{"compound": "BPSG with an atomic ratio B:P:Si = 3:2:14 (modeled as Si28B6P4O75)", "system": "reaction Si-O + HF → Si-F + H-O of one molecule with one Si-O bond, at one 1.6 Å bond picked for a low transition state, with the attacked Si bonded to 4 O, and the leaving O to 2 Si at an angle of 138° to the bond", "method": "PBE0-D3(BJ) on r²SCAN+rVV10 geometries", "remark": "the glass is a bond-switching model", "theoretical gap of the cell at Γ (before the molecule comes) [eV]": 7.63, "theoretical gap of the cell at Γ (with the molecule beside it, before it reacts) [eV]": 7.64, "theoretical gap of the cell at Γ (in the product) [eV]": 7.62}
{"compound": "hydrogenated amorphous SiCN with 39 atomic percent hydrogen (simulated as Si36N22C28H54)", "system": "reaction Si-CH3 + HCl → Si-Cl + CH4 of one molecule with one Si-CH3 bond, at one 1.86 Å bond picked as typical, with the attacked Si bonded to 2 N and 2 C, and the leaving C to 3 H and 1 Si at angles of 110°, 110° and 113° to the bond", "method": "PBE0-D3(BJ) on r²SCAN+rVV10 geometries", "remark": "the glass is a bond-switching model", "theoretical gap of the cell at Γ (before the molecule comes) [eV]": 5.67, "theoretical gap of the cell at Γ (with the molecule beside it, before it reacts) [eV]": 5.64, "theoretical gap of the cell at Γ (in the product) [eV]": 5.65}
{"compound": "phosphosilicate glass with one P to eight Si (modelled as Si32P4O74)", "system": "reaction P-O + H2 → P-H + H-O of one molecule with one P-O bond, at one 1.58 Å bond picked for a low product, with the attacked P bonded to 4 O, and the leaving O to 1 P and 1 Si at an angle of 147° to the bond", "method": "PBE0-D3(BJ) on r²SCAN+rVV10 geometries", "remark": "the glass is a bond-switching model; the highest of 2 saddles; the H passes by way of another atom; a higher saddle may lie on the way", "theoretical gap of the cell at Γ (at the transition state) [eV]": 6.50}
{"compound": "amorphous hydrogenated silicon nitride (SiN:H) with 20 atomic percent hydrogen (simulation cell Si44N62H26)", "system": "reaction Si-N + H2 → Si-H + H-N of one molecule with one Si-N bond, at one 1.71 Å bond picked as typical, with the attacked Si bonded to 4 N, and the leaving N to 3 Si at angles of 111° and 131° to the bond", "method": "PBE0-D3(BJ) on r²SCAN+rVV10 geometries", "remark": "the glass is a bond-switching model", "theoretical gap of the cell at Γ (before the molecule comes) [eV]": 6.01, "theoretical gap of the cell at Γ (with the molecule beside it, before it reacts) [eV]": 6.03}
{"compound": "hydrogenated amorphous silicon carbide (a-SiC:H, 42 at.% H, Si40C44H60 cell)", "system": "reaction Si-C + HF → Si-F + H-C of one molecule with one Si-C bond, at one 1.95 Å bond picked as typical, with the attacked Si bonded to 1 H and 3 C, and the leaving C to 4 Si at angles of 108°, 109° and 110° to the bond", "method": "PBE0-D3(BJ) on r²SCAN+rVV10 geometries", "remark": "the glass is a bond-switching model", "theoretical gap of the cell at Γ (before the molecule comes) [eV]": 4.47, "theoretical gap of the cell at Γ (with the molecule beside it, before it reacts) [eV]": 4.46, "theoretical gap of the cell at Γ (in the product) [eV]": 4.46}
{"compound": "amorphous SiOCN network in which 11% of the atoms are hydrogen (simulation cell Si40O40N18C10H14)", "system": "reaction Si-N + NH3 → Si-NH2 + H-N of one molecule with one Si-N bond, at one 1.77 Å bond picked as typical, with the attacked Si bonded to 1 O and 3 N, and the leaving N to 3 Si at angles of 119° and 122° to the bond", "method": "PBE0-D3(BJ) on r²SCAN+rVV10 geometries", "remark": "the glass is a bond-switching model; the highest of 2 saddles", "theoretical gap of the cell at Γ (at the transition state) [eV]": 6.05}
{"compound": "p-OSG (SiCOH) with 2 CH3 per 3 Si (cell composition Si27C18O45H54)", "system": "reaction Si-CH3 + H2 → Si-H + CH4 of one molecule with one Si-CH3 bond, at one 1.83 Å bond picked as typical, with the attacked Si bonded to 3 O and 1 C, and the leaving C to 3 H and 1 Si at angles of 110°, 110° and 112° to the bond", "method": "r²SCAN+rVV10", "remark": "the glass is a bond-switching model", "theoretical gap of the cell at Γ (before the molecule comes) [eV]": 6.33, "theoretical gap of the cell at Γ (with the molecule beside it, before it reacts) [eV]": 6.37, "theoretical gap of the cell at Γ (at the transition state) [eV]": 5.09, "theoretical gap of the cell at Γ (in the product) [eV]": 6.38}
{"compound": "fluorosilicate glass (SiOF) with 7% F (modelled as Si36F8O68)", "system": "reaction Si-O + H2 → Si-H + H-O of one molecule with one Si-O bond, at one 1.62 Å bond picked for a low transition state, with the attacked Si bonded to 1 F and 3 O, and the leaving O to 2 Si at an angle of 135° to the bond", "method": "PBE0-D3(BJ) on r²SCAN+rVV10 geometries", "remark": "the glass is a bond-switching model", "theoretical gap of the cell at Γ (before the molecule comes) [eV]": 8.41, "theoretical gap of the cell at Γ (with the molecule beside it, before it reacts) [eV]": 8.45, "theoretical gap of the cell at Γ (at the transition state) [eV]": 8.23, "theoretical gap of the cell at Γ (in the product) [eV]": 8.42}
{"compound": "hybrid organosilica glass (SiCOH) with CH2 substituted for one in four bridging oxygens (simulation cell Si32C16O48H32)", "system": "reaction Si-O + HBr → Si-Br + H-O of one molecule with one Si-O bond, at one 1.62 Å bond picked as typical, with the attacked Si bonded to 4 O, and the leaving O to 2 Si at an angle of 144° to the bond", "method": "PBE0-D3(BJ) on r²SCAN+rVV10 geometries", "remark": "the glass is a bond-switching model; the attacked bond doesn't fully break", "theoretical gap of the cell at Γ (at the transition state) [eV]": 6.39, "theoretical gap of the cell at Γ (in the product) [eV]": 7.00}
{"compound": "organosilica glass (SiCOH) with equimolar CH3 and Si (model composition Si22C22O33H66)", "system": "reaction Si-CH3 + H2 → Si-H + CH4 of one molecule with one Si-CH3 bond, at one 1.84 Å bond picked as typical, with the attacked Si bonded to 3 O and 1 C, and the leaving C to 3 H and 1 Si at angles of 111°, 111° and 111° to the bond", "method": "r²SCAN+rVV10", "remark": "the glass is a bond-switching model", "theoretical gap of the cell at Γ (before the molecule comes) [eV]": 5.89, "theoretical gap of the cell at Γ (with the molecule beside it, before it reacts) [eV]": 5.95, "theoretical gap of the cell at Γ (at the transition state) [eV]": 4.80, "theoretical gap of the cell at Γ (in the product) [eV]": 5.91}
{"compound": "glassy HfO2", "system": "reaction Hf-O + HCl → Hf-Cl + H-O of one molecule with one Hf-O bond, at one 2.21 Å bond picked for a low transition state, with the attacked Hf bonded to 7 O, and the leaving O to 3 Hf at angles of 93° and 122° to the bond", "method": "PBE0-D3(BJ) on r²SCAN+rVV10 geometries", "remark": "a learned potential made the glass", "theoretical gap of the cell at Γ (before the molecule comes) [eV]": 6.33}
{"compound": "glassy Hf2Si2O5N2", "system": "reaction Si-N + HF → Si-F + H-N of one molecule with one Si-N bond, at one 1.7 Å bond picked as typical, with the attacked Si bonded to 2 O and 2 N, and the leaving N to 3 Si at angles of 122° and 123° to the bond", "method": "PBE0-D3(BJ) on r²SCAN+rVV10 geometries", "remark": "a learned potential made the glass", "theoretical gap of the cell at Γ (before the molecule comes) [eV]": 4.85, "theoretical gap of the cell at Γ (with the molecule beside it, before it reacts) [eV]": 4.83}